Calculated properties

Formula, Symmetry, System, Method, Remark, Result
clean AlN(10-10) surface, -, "C atom (in C2H5; bonded to 3 H and C) of reacted GaEt3 (split into C4H10Ga (on Al and N) and C2H5 (on Al)), at a coverage of 1.08/nm²", PBEsol ΔSCF on r2SCAN+rVV10 geometries, not checked against measurements; other products may be lower, C 1s chemical shift ΔEb against C with 3 H and one C as neighbours in triethylgallium vapour -1.01 eV
amorphous In-Ga-Zn-O (In:Ga:Zn = 1:1:2), -, "O atom (bonded to 1 Ga and 3 Zn; to 3 Zn without the defect; 3.56 Å from the defect) at interstitial H (charge +1; as a hydroxyl; nearest metals Ga at 2.5 Å, In at 2.7 Å, Zn at 2.7 Å, Zn at 2.7 Å and Zn at 2.9 Å)", r2SCAN, "not checked against measurements; a learned potential made the glass; without the cell's charged background, about 0.2 eV higher per unit of positive charge; with the core hole its sign may differ", initial-state contribution to the O 1s binding energy shift from the average over O atoms in the defect-free film 0.36 eV; initial-state chemical shift of the O 1s XPS binding energy from the same atom's defect-free value 1.09 eV
alpha-quartz GeO2, P3_121, "complex of an Al substitutional on Ge and a P substitutional on Ge, charge +1, spin 1/2, about C1 symmetry, nucleus: P with 4 O at 1.52 to 1.55 Å, part of the defect, 4.12 Å from the atom with the most spin", PBEsol on HSE06 geometries, "HSE06, which gave the structure, may spread the hole too far; the isotropic part lacks core polarization; in a test radical the isotropic part was over 25% off the all-electron value", ³¹P Fermi contact hyperfine constant -0.87 MHz; b(³¹P) (A∥ = a + 2b) 0.32 MHz
interstitial F at the coincidence interface of Al-terminated θ-CuAl2(001) with Ti(0001), -, "one impurity atom per 1.08 nm², near-coincidence match of 3:15 surface cells, in-plane rotation 15°, misfit accommodated by straining the titanium 0.1% and -3.6%", RPBE, "the same calculation in r2SCAN missed its lab check; an idealized interface, with no sites tried inside the Ti; the partner has distorted; may depend strongly on the coverage; the interface was relaxed in a higher electronic state; the conductor would break within itself first; the fracture surfaces are metastable", "Rice-Wang change in work of separation per solute atom, solute on the Ti fracture surface (negative if embrittling) -1.92 eV"
ZB GaAs, -, "complex of a Zn substitutional on Ga and a vacant As site, total magnetization (μB): 1 for q = -1, 0 for q = -2", HISS, one charge is never the lowest (negative U), offset ΔQ of the potential energy curve minima for charge states -1 and -2 9.67 amu^½ Å; largest shift in atomic position between the relaxed -1 and -2 charge states 0.92 Å
the reaction Ir(acac)(CO)2(g) + 27/4 O2(g) → Ir(s) + 7 CO2(g) + 7/2 H2O(g), -, acac: acetylacetonate, r2SCAN+rVV10//rev-vdW-DF2, "this method missed its lab check, putting depositions too far uphill", "electronic reaction energy ΔEr -28.27 eV; ΔrG at 200 °C, pi = 1 bar for every gas -29.67 eV; ΔrG at 300 °C, pi = 1 bar for every gas -29.98 eV; ΔrG at 400 °C, pi = 1 bar for every gas -30.30 eV"
single S atom adsorbed on the bare (001) surface of W2N in the tetragonal β-Mo2N structure, -, -, rev-vdW-DF2, "the surface is metastable, as it has a lower form", "shortest interatomic distance to W at the equilibrium adsorption site (lowest in energy) 2.55 Å; height above the topmost atom of the clean surface at the most stable adsorption site 1.34 Å; Bader charge in the most favourable adsorption site -0.84 e; abs(ms) of the adatom from Hirshfeld partitioning, lowest-energy adsorption site 0.00 Bohr magnetons"
Mo(CH2CHCHCH2)3* → Mo(CH2CHCHCH2)2(CH2CHCCH2)* + H* on Mo(110), -, -, r2SCAN+rVV10//rev-vdW-DF2, this method puts whole depositions too far uphill, ΔE of reaction with adsorbates at infinite separation -0.23 eV
3C-SiC, -, "Ag substitutional on Si, 3C polytype, charge 0, spin 3/2, about Td symmetry, nucleus: Si with 4 C at 1.88 to 1.89 Å, 6.18 Å from the atom with the most spin, mean of 12 alike", HSE06, the isotropic part lacks core polarization, A_iso(²⁹Si) -0.65 MHz; A_dip(²⁹Si) (A∥ = A_iso + 2A_dip) -0.34 MHz
diamond-cubic Ge, Fd-3m, "Bi on Ge's site next to P on Ge's site, net spin 0 μB at charge +2 and 1 μB at charge +1", r2SCAN + one-dimensional multiphonon theory with HSE06 coupling, "one charge is never the lowest (negative U); the pair isn't bound at some charges; from an extrapolated curve; other routes probably dominate; such values missed their lab check badly, and real capture can be far faster", "electron trapping cross-section at 300 K, direct multiphonon mechanism, trap charge +2 before capture 2.3e-15 cm²"
Zn at the Σ5 (210)[001] symmetric tilt grain boundary in bcc W, -, areal solute density 1.11 atoms/nm², r2SCAN, this method missed its lab check, solute segregation energy from its most stable site in bulk W to the most favourable segregation site (negative for exothermic segregation) -1.27 eV
bare Co(0001), -, "C atom (bonded to 3 H and N; one of 2 alike) of intact adsorbed 1,3-dimethylimidazol-2-ylidene, coverage 1.19 per nm²", r2SCAN ΔSCF on r2SCAN+rVV10 geometries, not checked against measurements; the hole is probably overscreened in this small cell, "core-level C 1s binding-energy shift (relative to C bonded to 3 H and N in gaseous IMe, after adding the adsorbate-free surface's work function) -0.76 eV; final-state (screening) part of the C 1s shift (relative to C bonded to 3 H and N in gaseous IMe, after adding the adsorbate-free surface's work function) -2.55 eV"
interstitial H in amorphous In-Ta oxide (In:Ta = 5:1), -, mean over sites, HSE06 (relaxed in HSE06), a learned potential made the glass; not checked against measurements; in r2SCAN it would probably ionise first at most sites, "lowest barrier for a single H hop between metal atoms, charge state -1 1.00 eV"
InP, F-43m, "knocked-on phosphorus atom, 144-atom simulation box at 0 K, individual trajectory at recoil energy 10.9 eV, 4 bonded In neighbours, impulse along [0.75 0.4 1] at 54° to the direction towards one of them, P atom 3.9 Å forward along the recoil axis and 1.4 Å off it", HSE06 on r2SCAN geometries, "not checked against measurements; may be off, as a trajectory didn't conserve energy well", trajectory maximum of E_pot − E_pot(perfect crystal) 8.98 eV
beta-Ga2O3, C2/m, "Zr on Ga's site next to a vacancy of O, on the Ga site with 6 O neighbours at a mean 2.00 Å and the O site with 4 Ga neighbours at a mean 2.01 Å, net spin 1 μB at charge +2 and 0 μB at charge +1, in a metastable form at charge +2 and +1", r2SCAN, one charge is never the lowest (negative U); the pair isn't bound at some charges; such energies were too low in their lab check, vertical emission energy for radiative electron capture at charge state +2 0.46 eV; E_abs for electron photoemission to the conduction band from q = +1 (vertical) 2.67 eV
gas-phase abstraction Ru(acac)2(CO)2 + OH → Ru(CH3C(O)CHC(CH2)O)(acac)(CO)2 + H2O, -, acac: acetylacetonate, ωB97M-V//ωB97X-D3(BJ), this method missed its lab check on activation energies, enthalpy barrier at 298 K with respect to the free reactants on the doublet potential energy surface -10.9 kJ mol⁻¹
adsorbate-free α-Al2O3(0001), -, "etch step SF6(g) → 3 F (each on 1 Al) + SF3 (near the surface, with no covalent bond to it), where the SF3 is held as a cation (SF6 breaking its S-F bond), 1.37 nm² supercell", rev-vdW-DF2//r2SCAN+rVV10, not checked against measurements, E_ads before reaction (negative = bound) -0.31 eV; reaction energy ΔEr from the isolated reactants to the product -3.19 eV
monoclinic (P21/c) Hf0.5Zr0.5O2 with Ba on 3.12% of the cation sites and W on 3.12% of the cation sites, -, "stress-free, one quasi-random Hf15Zr15BaWO64 cell", r2SCAN, not checked against measurements, computed electronic band gap (counting any defect levels) 2.43 eV
reaction N2H4* → 2 NH2* on Rh(211) precovered with 1.7 (MeCp) per nm², -, supercell area of 1.78 nm², RPBE//rev-vdW-DF2, the layer has a lower arrangement that the search missed; the clean surface's cell may differ in width, "change in transition-state energy from the clean surface, with both energies relative to the gas 0.51 eV"
rhombohedral LaAlO3, R-3c, interstitial Co, HSE06, a lower state may be missing; this method missed its lab check on levels, ZPL (e⁻ capture at q = +2) 3.30 eV; Franck–Condon shift for electron capture at charge +2 1.09 eV; avg. phonon energy (e⁻ capture at q = +2) 70 meV; lower limit on the Huang–Rhys factor for electron capture by a center of charge +2 15.6; classical ΔEb for nonradiative electron capture at charge +2 1.12 eV; photoluminescence peak energy for radiative recombination of a conduction-band electron with the defect in charge state +2 2.21 eV
bare rutile SnO2(110), -, "ligand transfer O* + CF4 → O-CF3* + F*, which hands F to a top Sn atom (originally bonded to 5 O), 1.29 nm² cell", ωB97M-V//r2SCAN+rVV10, not checked against measurements; sensitive to the slab's thickness, E_ads before reaction (negative = bound) -0.48 eV; reaction energy ΔEr from the isolated reactants to the product -2.14 eV
the gas-phase abstraction Cu(Me-amd) + O → Cu(CH3NC(CH2)NCH3) + OH, -, "Me-amd: N,N'-dimethylacetamidinate", transition-state theory with Eckart tunneling on ωB97M-V//ωB97X-D3(BJ), "not checked against measurements; in ωB97M-V at 300 °C it's limited by collisions, so only an upper bound; overstated, as the saddle lies below the reactants; the pair may be trapped as a complex", "log10 per-collision reaction probability (HPL, 100 °C) 0.0; log10 per-collision reaction probability (HPL, 200 °C) 0.0; log10 per-collision reaction probability (HPL, 300 °C) 0.0; log10 per-collision reaction probability (HPL, 400 °C) 0.0"
reactant complex of the gas-phase abstraction Co(tmeda)Cl2 + O → Co(CH3N(CH2)CH2CH2N(CH3)CH3)Cl2 + OH, -, quartet; tmeda: tetramethylethylenediamine, r2SCAN-D4//ωB97X-D3(BJ), not checked against measurements, "H_rel (298 K, separated reactants as zero) -240.0 kJ mol⁻¹"
Al4Sb3As, P-43m, "Ge substitutional on Al, ordered phase of the alloy", r2SCAN+rVV10, this charge state isn't settled, nearest-neighbor Ge-As distance (charge state 0) 2.67 Å; displacement of Ge from the lattice site in charge state 0 0.02 Å
Ni3Sn4, C2/m, -, RPBE + Boltzmann transport, the same calculation in r2SCAN missed its lab check, "xx component of the phonon-limited resistivity tensor at T = 295 K, a direction 22.4 uOhm cm; intrinsic (phonon) resistivity ρyy along b at 295 K 11.0 uOhm cm; electron–phonon-limited resistivity ρzz(295 K) 20.7 uOhm cm; phonon-limited ρxz at T = 295 K 7.74 uOhm cm; directionally averaged electron-phonon resistivity at 295 K 15.2 uOhm cm"
a-Ta2O5 (4.7 OH/nm²), -, "surface O atom (bonded to Ta, and to Si of the adsorbate; accepting an H bond from O; 1.1 Å below the adsorbate-free surface's top heavy atom) beside reacted SiH2Cl2 (split into ClH2Si (on O) and Cl (on Ta)), at a coverage of 0.79/nm²", r2SCAN ΔSCF on r2SCAN+rVV10 geometries, "its lab check passed, but had no case like this; one small patch, and a learned potential made the glass; the surface is metastable, as it has a lower form; other products may be lower", "EB(O 1s) (adsorbate-free surface E_vac = 0, calibrated to one experimental line) 535.75 eV; XPS chemical shift of O 1s from the substrate component 0.52 eV; O 1s CLS in the initial-state approximation, relative to the substrate peak -0.22 eV; relaxation contribution to the O 1s chemical shift with respect to the substrate peak 0.74 eV"
"pyridine adsorbed on bare WC(0001), ending in W", -, molecularly adsorbed at 1.14 per nm², r2SCAN+rVV10, -, "total Bader charge summed over the adsorbate atoms, net of nuclear charge -1.19 e; Δφ upon adsorption -1.08 eV"
TiB2, P6/mmm, "AlB2-type, (0001)[1-100] shear, other stress components relaxed", RPBE, the same calculation in r2SCAN missed its lab check, ideal shear strength (first maximum of the true stress) 42.6 GPa
NiF2(s), P42/mnm, etch reaction NiF2(s) + 2 Hhfac(g) → Ni(hfac)2(g) + 2 HF(g), ωB97M-V//r2SCAN+rVV10, only r2SCAN+rVV10 has a lab check's verdict; a structure isn't fully relaxed; another spin state is close in energy, ΔE_rxn per atom removed (overall reaction) 1.77 eV
alpha-quartz SiO2, -, "complex of a Mg substitutional on Si and a S substitutional on O, charge +1, spin 1/2, about C1 symmetry, nucleus: O with 2 Si at 1.62 Å, 2.95 Å from the atom with the most spin", HSE06, this charge is never the stable one, "a_iso(¹⁷O) -9.14 MHz; axial component of the ¹⁷O hyperfine tensor, (A∥ − A_iso)/2 -2.68 MHz; nuclear quadrupole coupling constant of ¹⁷O -5.49 MHz; η_EFG 0.21; net unpaired spin inside the atomic Voronoi polyhedron 0.020 electrons; net s-electron spin within the atom's projector augmented-wave sphere 0.001 electrons"
amorphous In-Ga-Zn-O (In:Ga:Zn = 2:3:1), -, "Ga atom (bonded to 4 O; 3.64 Å from the defect) at an O vacancy (charge 0; the missing O was bonded to 1 In and 2 Ga; nearest metals In at 1.6 Å, Ga at 1.8 Å, Ga at 2.1 Å, In at 2.9 Å and In at 3.6 Å)", HSE06 on r2SCAN geometries, such values missed their lab check; a learned potential made the glass, gallium-71 quadrupolar coupling C_Q -15.6 MHz
Ge→Rh substitution (Ge in place of Rh) at the Σ3 (112)[1-10] symmetric tilt GB in CsCl-structure RhAl, -, "segregation site: most compressed Rh, boundary area per solute atom = 0.87 nm²", r2SCAN, not checked against measurements, segregation energy from substitutional solution in the RhAl bulk (negative when the solute is bound) -0.26 eV